| formula | system | theory | remark | result |
|---|---|---|---|---|
| AbA BcB CaC AbA BcB CaC AbA BcB-stacked 8-layer WS2 | stacking order: bottom → top, anions: uppercase | r2SCAN+rVV10 | not checked against measurements | V_2 − V_1 (mean electrostatic potential at each layer's atoms, layers numbered from the bottom) -46.4 mV; sheet density of electrons donated by layer 1 to layer 2 above 1.62 ×10¹² cm⁻²; V_3 − V_2 (mean electrostatic potential at each layer's atoms, layers numbered from the bottom) -54.6 mV; sheet density of electrons donated by layer 2 to layer 3 above 1.68 ×10¹² cm⁻²; V_4 − V_3 (mean electrostatic potential at each layer's atoms, layers numbered from the bottom) -55.1 mV; sheet density of electrons donated by layer 3 to layer 4 above 1.75 ×10¹² cm⁻² |
| 5-layer stack of MoS2 in AbA CaC AcA BaB AbA stacking | stacking order: bottom → top, anions: uppercase | rev-vdW-DF2 with spin-orbit coupling | not checked against measurements | V_2 − V_1 (mean electrostatic potential at each layer's atoms, layers numbered from the bottom) 69.8 mV; V_3 − V_2 (mean electrostatic potential at each layer's atoms, layers numbered from the bottom) 1.4 mV; V_4 − V_3 (mean electrostatic potential at each layer's atoms, layers numbered from the bottom) 61.7 mV; V_5 − V_4 (mean electrostatic potential at each layer's atoms, layers numbered from the bottom) -8.9 mV |
| 5-layer stack of BN in Ab Ba Ab Ba Ab stacking | stacking order: bottom → top, anions: uppercase | r2SCAN+rVV10 | not checked against measurements | V_2 − V_1 (mean electrostatic potential at each layer's atoms, layers numbered from the bottom) 26.2 mV; sheet density of electrons donated by layer 1 to layer 2 above -0.17 ×10¹² cm⁻²; V_3 − V_2 (mean electrostatic potential at each layer's atoms, layers numbered from the bottom) 1.9 mV; sheet density of electrons donated by layer 2 to layer 3 above -0.01 ×10¹² cm⁻²; V_4 − V_3 (mean electrostatic potential at each layer's atoms, layers numbered from the bottom) -1.9 mV; sheet density of electrons donated by layer 3 to layer 4 above 0.01 ×10¹² cm⁻² |
| 3-layer MoSe2 slab with the stacking sequence AbA BcB CaC | stacking order: bottom → top, anions: uppercase | optB86b-vdW | not checked against measurements | V_2 − V_1 (mean electrostatic potential at each layer's atoms, layers numbered from the bottom) -41.9 mV; V_3 − V_2 (mean electrostatic potential at each layer's atoms, layers numbered from the bottom) -59.8 mV |